Crystal; Theory; Result
C2/c LiTa3O8(110) on Ama2 Sr2SnS4(010); r²SCAN+rVV10 with HSE06 band edges; "valence band offset ΔEv (positive if lower in Sr2SnS4) -2.28 eV; conduction band offset ΔEc (positive if lower in Sr2SnS4) -0.96 eV"
Pmc21 ScAlN2(100) [wurtzite (11-20)] on Fdd2 Sr3As4(010); r²SCAN+rVV10; "work of separation W_sep 0.94 J m⁻²; closest atomic contact across the interface 2.47 angstrom; interface dipole Δ 0.81 eV"
TiNi3 on 3C-SiC(110); DFT-r2SCAN; γ_int 2.05 J m⁻²
Cmcm Hf3AlN(001) on Fddd SrN6(001); r²SCAN+rVV10; "closest atomic contact across the interface 2.03 angstrom; interface dipole Δ -1.26 eV"